{"formula": "In2AlGa3As4P2", "sg": "Cm", "xc": "DFT-LDA", "remark": "doubtful: it includes the strain energy of another functional's geometry", "ΔE_f [eV per atom]": -0.29}
{"formula": "LaZnGe₂Si", "sg": "I4mm", "xc": "DFT-LDA", "remark": "doubtful: it includes the strain energy of another functional's geometry", "ΔE_f [eV per atom]": -0.39}